First-principles data

r2SCAN+rVV10 predicts that Sn single atom + V_S(top) in free-standing 1T-ZrS2 monolayer (where it lands from above) (remark: the spin state depends on the k-mesh) has a Hirshfeld moment of Sn of 0.01 μB and a net spin moment of 2 μB.